Computed values

* Mg$_{4}$La$_{2}$PtPd in Amm2, $\mathrm{Ba_{La}}$ defect (next to 10 Mg and 3 Pd), 1 of 6 replaced: OFR2 density of states N(E) averaged over approximately E$_{F}$ ± 0.4 eV 0.580 states/eV per atom
* CrPtPd6 in P4/mmm, Ag substituting for Pt, 1 in 4: rev-vdW-DF2 density of states N(E) averaged over approximately E$_{F}$ ± 0.4 eV 1.383 states/eV per atom, degree of spin polarisation around E$_{F}$ 30.36 %, highest spin moment of any atom 2.786 Bohr magnetons
* Sc$_{4}$HfNi$_{5}$ in P4/mmm, $\mathrm{V_{Hf}}^{0}$ defect, 40 atoms per supercell, pure elements as reference: GGA-PBEsol E$_{f}$ 2.83 eV
* LiLuTe2 in P-3m1, neutral Te vacancy, 36-atom cell, from the pure elements: GGA-PBEsol E$_{f}$ 3.71 eV
* KNa$_{2}$ScBr$_{6}$ in R3, $\mathrm{V_{Na}}^{0}$ defect (site 2 of 2), 40 atoms per supercell, pure elements as reference: GGA-PBEsol E$_{f}$ 4.14 eV
* PtZn4Co4 in Cm: PBEsol+DMFT largest screened d-shell local moment in the paramagnetic phase 0.811 Bohr magnetons, largest instantaneous d-electron local moment 1.553 Bohr magnetons, quasiparticle mass renormalisation 2.415
* Ti$_{3}$Si$_{5}$C$_{8}$ in P3m1, $\mathrm{P_{Si}}$ defect (site 1 of 5), with 5% phosphorus: BEEF-vdW highest spin moment of any atom 0.074 Bohr magnetons
* Ba$_{2}$AgZn$_{3}$Sn$_{4}$ in P$\bar{4}$m2, $\mathrm{V_{Sn}}^{0}$ defect (site 2 of 3), 30 atoms per supercell: GGA-PBEsol density of states N(E) averaged over approximately E$_{F}$ ± 0.4 eV 0.310 states/eV per atom
* NbIr$_{2}$Cu in I4/mmm, (100) surface plane, 5.9 Å thick layer: HSE (remark: doubtful: it includes the strain energy of another functional's geometry) surface energy 3.02 J m⁻²
* MgCdZn$_{2}$Se$_{4}$ in I$\bar{4}$2m, $\mathrm{S_{Se}}$ defect, 1 of 16 replaced: r2SCAN+D4 calculated largest gap near E$_{F}$ 1.970 eV, calculated energy separation between the highest filled and lowest empty states 1.970 eV
* YSc$_{4}$InN$_{6}$ in Pm, $\mathrm{C_{N}}$ defect (next to 1 In, 3 Sc and 2 Y), 1 of 12 replaced: HSE12s (remark: doubtful) net spin magnetic moment per cell 0.000 Bohr magnetons, highest spin moment of any atom 0.000 Bohr magnetons
* cubic RhNaRb₂F₆ in Fm3̄m, No. 225, (110) surface plane, 12.0 Å film: r²SCAN E$_{vac}$ − E$_{VBM}$ 5.40 eV